First-principles data

| compound | symmetry | system | functional | remark | result |
|---|---|---|---|---|---|
| cubic Tl₂VF₆ | Fm3̄m | - | PBEsol+DMFT | - | maximum dynamically screened moment of a d shell in the paramagnetic state 0.979 μB; maximum equal-time d-shell moment 1.389 μB |
| tetragonal ScMo₂Al₄(101) | I4/mmm | 4.1 Å thick | PBEsol+DMFT | - | maximum dynamically screened moment of a d shell in the paramagnetic state 0.098 μB; maximum equal-time d-shell moment 1.784 μB; quasiparticle mass enhancement 1.040 |
| V4SiSb2 | I4/mcm | - | PBEsol+DMFT | - | maximum dynamically screened moment of a d shell in the paramagnetic state 0.288 μB; maximum equal-time d-shell moment 1.914 μB; quasiparticle mass enhancement 1.337 |
| triclinic TiW₇O₁₆ | P1 | - | PBEsol+DMFT | - | maximum dynamically screened moment of a d shell in the paramagnetic state 0.178 μB; maximum equal-time d-shell moment 1.251 μB; quasiparticle mass enhancement 1.054 |
| Pd3Tl2Se2 | R-3m | - | PBEsol+DMFT | - | maximum dynamically screened moment of a d shell in the paramagnetic state 0.037 μB; maximum equal-time d-shell moment 0.774 μB; quasiparticle mass enhancement 1.046 |
| rhombohedral Cd₂HfTiO₆ | R3 | - | PBEsol+DMFT | - | maximum dynamically screened moment of a d shell in the paramagnetic state 0.000 μB; maximum equal-time d-shell moment 1.165 μB |
| trigonal CoAg | P3m1 | - | PBEsol+DMFT | - | maximum dynamically screened moment of a d shell in the paramagnetic state 1.156 μB; maximum equal-time d-shell moment 1.735 μB |
| Pt3Au2 | - | (0001) film, about 12 Å thick ({111} on the underlying cubic axes), with Ni for the outermost Pt | PBEsol+DMFT | - | maximum dynamically screened moment of a d shell in the paramagnetic state 0.884 μB; maximum equal-time d-shell moment 1.042 μB |
| trigonal SrVZnF₆ | P312 | - | PBEsol+DMFT | - | maximum dynamically screened moment of a d shell in the paramagnetic state 2.993 μB; maximum equal-time d-shell moment 3.019 μB |
| B2 CoSi | - | substitutional W impurity at the Co site, W doping level: 6.25% | PBEsol+DMFT | - | maximum dynamically screened moment of a d shell in the paramagnetic state 0.401 μB; maximum equal-time d-shell moment 1.339 μB |
| MnRhSb | F-43m | - | PBEsol+DMFT | - | maximum dynamically screened moment of a d shell in the paramagnetic state 3.800 μB; maximum equal-time d-shell moment 3.923 μB |
| trigonal Hf₃NbC₂Si₂ | P3m1 | - | PBEsol+DMFT | - | maximum dynamically screened moment of a d shell in the paramagnetic state 0.132 μB; maximum equal-time d-shell moment 1.696 μB |
| Pt8Al | - | (100) film, about 8 Å thick ({110} on the underlying cubic axes), with Pd for the outermost Pt | PBEsol+DMFT | - | maximum dynamically screened moment of a d shell in the paramagnetic state 0.067 μB; maximum equal-time d-shell moment 0.735 μB; quasiparticle mass enhancement 1.039 |
| cubic LiNiH₃ | Pm3̄m | substitutional O impurity at the H site, 1 of 24 replaced | PBEsol+DMFT | - | maximum dynamically screened moment of a d shell in the paramagnetic state 0.099 μB; maximum equal-time d-shell moment 1.028 μB |
| tetragonal Ti₂IrRhCo₂Al₂ | P4̄m2 | substitutional Hf impurity at the Ti site, 1 of 8 replaced | PBEsol+DMFT | - | maximum dynamically screened moment of a d shell in the paramagnetic state 0.666 μB; maximum equal-time d-shell moment 1.550 μB |
| tetragonal PdAu₃Cu₄Sn₄ | I4mm | - | PBEsol+DMFT | - | maximum dynamically screened moment of a d shell in the paramagnetic state 0.017 μB; maximum equal-time d-shell moment 0.664 μB; quasiparticle mass enhancement 1.002 |
| RhCo2NiAl4 | R-3m | - | PBEsol+DMFT | - | maximum dynamically screened moment of a d shell in the paramagnetic state 0.354 μB; maximum equal-time d-shell moment 1.359 μB |
| gamma′-Ni₃Al | - | substitutional Fe impurity at the Ni site, 1 of 24 replaced | PBEsol+DMFT | - | maximum dynamically screened moment of a d shell in the paramagnetic state 2.324 μB; maximum equal-time d-shell moment 2.589 μB |
| LaPd2GaGe | P4/nmm | (100) surface, 6.5 Å film | PBEsol+DMFT | - | maximum dynamically screened moment of a d shell in the paramagnetic state 0.017 μB; maximum equal-time d-shell moment 0.775 μB; quasiparticle mass enhancement 1.008 |
| monoclinic Co₂PtNi₈ | C2/m | - | PBEsol+DMFT | - | maximum dynamically screened moment of a d shell in the paramagnetic state 1.234 μB; maximum equal-time d-shell moment 1.745 μB; quasiparticle mass enhancement 2.489 |
| Ti6SnSb2 | - | (10-10) film, about 12 Å thick (on the ordered crystal's own axes) | PBEsol+DMFT | - | maximum dynamically screened moment of a d shell in the paramagnetic state 0.753 μB; maximum equal-time d-shell moment 1.780 μB; quasiparticle mass enhancement 1.594 |
| rhombohedral NiTeO₂ | R3̄m | neutral missing O atom, 32-atom supercell | PBEsol+DMFT | - | maximum dynamically screened moment of a d shell in the paramagnetic state 1.867 μB; maximum equal-time d-shell moment 1.909 μB |
| tetragonal Ti₂Fe₂RhPtAl₂ | P4̄m2 | substitutional Au impurity at the Rh site, 1 of 4 replaced | PBEsol+DMFT | - | maximum dynamically screened moment of a d shell in the paramagnetic state 0.938 μB; maximum equal-time d-shell moment 1.831 μB |
| La2Ni4AgP3 | P-4m2 | neutral Ag-on-Ni antisite (site 1 of 3), 30-atom cell | PBEsol+DMFT | - | maximum dynamically screened moment of a d shell in the paramagnetic state 0.069 μB; maximum equal-time d-shell moment 0.996 μB |
| Fe | P6/mmm | - | PBEsol+DMFT | - | maximum dynamically screened moment of a d shell in the paramagnetic state 0.592 μB; maximum equal-time d-shell moment 1.909 μB; quasiparticle mass enhancement 1.820 |
| MnRhNiGa | F-43m | neutral Mn vacancy, 32-atom cell | PBEsol+DMFT | - | maximum dynamically screened moment of a d shell in the paramagnetic state 3.758 μB; maximum equal-time d-shell moment 3.885 μB |
| tetragonal Mg₃BN₃ | P4/mmm | substitutional Fe impurity at the B site, 1 of 8 replaced | PBEsol+DMFT | - | maximum dynamically screened moment of a d shell in the paramagnetic state 2.766 μB; maximum equal-time d-shell moment 2.894 μB |
| tetragonal TaCo₄ | I4/m | - | PBEsol+DMFT | - | maximum dynamically screened moment of a d shell in the paramagnetic state 0.377 μB; maximum equal-time d-shell moment 1.487 μB; quasiparticle mass enhancement 1.675 |
| hexagonal KCrO₂ | P6₃/mmc | - | PBEsol+DMFT | not the ground state | maximum dynamically screened moment of a d shell in the paramagnetic state 2.943 μB; maximum equal-time d-shell moment 3.078 μB |
| Ni5GeAs | P4/mmm | - | PBEsol+DMFT | - | maximum dynamically screened moment of a d shell in the paramagnetic state 0.059 μB; maximum equal-time d-shell moment 0.996 μB |
| C38-type MnAlGe | - | - | PBEsol+DMFT | - | maximum dynamically screened moment of a d shell in the paramagnetic state 2.132 μB; maximum equal-time d-shell moment 2.695 μB |
| trigonal K₃Ta₂FeO₉ | P3̄m1 | neutral missing K atom (site 1 of 2), 30-atom supercell | PBEsol+DMFT | - | maximum dynamically screened moment of a d shell in the paramagnetic state 2.767 μB; maximum equal-time d-shell moment 3.051 μB |